Mo solute at the fcc Ir Σ5 (001) twist grain boundary, substituting on the most open Ir site, one solute atom per 0.74 nm²
functional: r2SCAN
remark: this method missed its lab check
energy change on moving the solute from a substitutional site in bulk Ir to the segregation site: 0.24 eV